First-principles data

W2Se (P4/nmm, No. 129) was studied in PBE+D3(BJ), where its electronic density of states near the Fermi level (within about 0.2 eV) equals 0.561 states/eV per atom.

rutile TaO2 (at 6 GPa) was studied in PW91, where its electronic density of states near the Fermi level (within about 0.2 eV) equals 0.391 states/eV per atom.

CuAuO2 (R-3m) was studied in DFT (PBEsol), where its electronic density of states near the Fermi level (within about 0.2 eV) equals 0.477 states/eV per atom and its Fermi-surface average of vF equals 3.350 10⁵ m/s.

Within DFT (PBE), TaSi2 (I4/mmm) is found to have an electronic density of states near the Fermi level (within about 0.2 eV) of 0.279 states/eV per atom.

Within DFT (r2SCAN), ErNbO4 (I-4m2, No. 119) is found to have an electronic density of states near the Fermi level (within about 0.2 eV) of 0.879 states/eV per atom, a spin polarization near EF of -100 % and a maximum spin magnetic moment on a single atom of 2.904 Bohr magnetons.

ZrNbTa2Si4 (Pmmm) (at 3 GPa) was studied in DFT (PBEsol), where its electronic density of states near the Fermi level (within about 0.2 eV) equals 0.457 states/eV per atom.

GaSb (I-4m2, No. 119) (-0.75% [110] uniaxial strain) was studied in RPBE, where its electronic density of states near the Fermi level (within about 0.2 eV) equals 0.425 states/eV per atom, its Fermi-surface average of vF equals 11.27 10⁵ m/s, its energy relative to the unstrained structure equals 0.366 meV/atom and its uniaxial stress (+ tensile, − compressive) equals -0.661 GPa.

Within r²SCAN+rVV10, IrP4 (Immm, No. 71) is found to have an electronic density of states near the Fermi level (within about 0.2 eV) of 0.252 states/eV per atom.

Within DFT (r2SCAN), rutile NbO2 (at 6 GPa) is found to have an electronic density of states near the Fermi level (within about 0.2 eV) of 0.446 states/eV per atom and an enthalpy referenced to the fluorite-type polymorph of -149.9 meV/atom.

InSbSeTe2 (Imm2, No. 44) was studied in rev-vdW-DF2, where its electronic density of states near the Fermi level (within about 0.2 eV) equals 0.476 states/eV per atom.

AlMoN2 (P-3m1, No. 164) was studied in DFT (PBEsol), where its electronic density of states near the Fermi level (within about 0.2 eV) equals 0.278 states/eV per atom and its Fermi-surface average of vF equals 6.557 10⁵ m/s.

Mn2GaAl2Ge (P4mm) (+1.6% biaxial strain in the (001) plane, other dimensions held) was studied in DFT (PBE), where its electronic density of states near the Fermi level (within about 0.2 eV) equals 0.328 states/eV per atom, its spin polarization near EF equals -12.32 %, its maximum spin magnetic moment on a single atom equals 2.018 Bohr magnetons and its average in-plane normal stress (+ tensile, − compressive) equals 3.966 GPa.

Within DFT-LDA, Pt3Ge3BC (Amm2, No. 38) (remark: doubtful) is found to have an electronic density of states near the Fermi level (within about 0.2 eV) of 0.363 states/eV per atom.

WF3 (R-3c) was studied in DFT (PBEsol), where its electronic density of states near the Fermi level (within about 0.2 eV) equals 0.997 states/eV per atom.

Within DFT (PBEsol), Mn2Fe2N (Cmmm, No. 65) (-2.25% axial strain along [001] at fixed cross-section) (remark: doubtful) is found to have an electronic density of states near the Fermi level (within about 0.2 eV) of 1.280 states/eV per atom and an energy relative to the unstrained structure of 4.111 meV/atom.

Within DFT-LDA, TaNbS3Se (P3m1, No. 156) is found to have an electronic density of states near the Fermi level (within about 0.2 eV) of 0.864 states/eV per atom.

CuPt-ordered InGaSb2 (R3m) was studied in LDA (VWN), where its electronic density of states near the Fermi level (within about 0.2 eV) equals 0.033 states/eV per atom.

NbP (P-6m2, No. 187) was studied in DFT (PBEsol), where its electronic density of states near the Fermi level (within about 0.2 eV) equals 0.256 states/eV per atom, its GH equals 119.9 GPa, its Young's modulus (Voigt–Reuss–Hill average) equals 299.7 GPa, its elastic tensor component C11 equals 279.3 GPa, its elastic tensor component C12 equals 120.6 GPa and its elastic tensor component C13 equals 157.3 GPa.

Within PBEsol+D3(BJ)+SOC, B1 InAs is found to have an electronic density of states near the Fermi level (within about 0.2 eV) of 0.556 states/eV per atom and a Fermi-surface average of vF of 8.342 10⁵ m/s.

Within PW91, TaNbVN3 (P3m1) (+1% uniaxial strain along [1-100]) is found to have an electronic density of states near the Fermi level (within about 0.2 eV) of 0.118 states/eV per atom.

Within SCAN, CoRu2Si6 (Immm, No. 71) (cell parameters taken from CoNi2Si6) is found to have an electronic density of states near the Fermi level (within about 0.2 eV) of 0.293 states/eV per atom.

Al4NbRu5 (P4/m, No. 83) (+1.5% shear deformation between [110] and [001]) was studied in optB86b-vdW, where its electronic density of states near the Fermi level (within about 0.2 eV) equals 0.559 states/eV per atom.

Within DFT (PBE), CaCu2Si2 (I4/mmm, No. 139) is found to have an electronic density of states near the Fermi level (within about 0.2 eV) of 0.306 states/eV per atom.

Within DFT-LDA, an atomically thin sheet of CrTe2 (remark: not the ground state) is found to have an electronic density of states near the Fermi level (within about 0.2 eV) of 0.630 states/eV per atom, a spin polarization near EF of 71.66 % and a maximum spin magnetic moment on a single atom of 2.949 Bohr magnetons.

Within DFT (PBEsol), TaNbMoSi6 (P2, No. 3) (+1% [001] uniaxial strain) is found to have an electronic density of states near the Fermi level (within about 0.2 eV) of 0.309 states/eV per atom, an energy relative to the unstrained structure of 1.356 meV/atom and a uniaxial stress (+ tensile, − compressive) of 3.315 GPa.

Within DFT-LDA, Cr2PBr2I (Pmm2, No. 25) is found to have an electronic density of states near the Fermi level (within about 0.2 eV) of 0.309 states/eV per atom, a spin polarization near EF of 99.99 % and a maximum spin magnetic moment on a single atom of 3.587 Bohr magnetons.

Within DFT (PBEsol), CrFeB4 (P-6m2) (-1% uniaxial strain along [1-100]) is found to have an electronic density of states near the Fermi level (within about 0.2 eV) of 0.474 states/eV per atom, an energy relative to the unstrained structure of 0.798 meV/atom and a uniaxial stress (+ tensile, − compressive) of -3.202 GPa.

YCo2Si2 (I4/mmm) was studied in DFT (PBEsol), where its electronic density of states near the Fermi level (within about 0.2 eV) equals 0.545 states/eV per atom.

TiNbN2 (P4/mmm, No. 123) (ε_biax = -2.4% in the (001) plane, all other strains zero) was studied in DFT (PBE), where its electronic density of states near the Fermi level (within about 0.2 eV) equals 0.432 states/eV per atom and its Fermi-surface average of vF equals 8.093 10⁵ m/s.

Within DFT-LDA, CaF2-type NiSi2 (+3% axial strain along [001] at fixed cross-section) is found to have an electronic density of states near the Fermi level (within about 0.2 eV) of 0.296 states/eV per atom, a Fermi-surface average of vF of 6.756 10⁵ m/s, an energy relative to the unstrained structure of 7.212 meV/atom and a uniaxial stress (+ tensile, − compressive) of 5.971 GPa.

Within DFT-LDA, CoZnO2 (P3m1) (-2% biaxial strain in the (0001) plane) (remark: not the ground state; doubtful: the average over energy may be far from the value at the Fermi level itself, and can even change the other way) is found to have an electronic density of states near the Fermi level (within about 0.2 eV) of 0.637 states/eV per atom.

InBSb2 (P-4m2, No. 115) (+3% biaxial strain parallel to (100)) was studied in DFT (PBE), where its electronic density of states near the Fermi level (within about 0.2 eV) equals 0.262 states/eV per atom and its Fermi-surface average of vF equals 5.627 10⁵ m/s.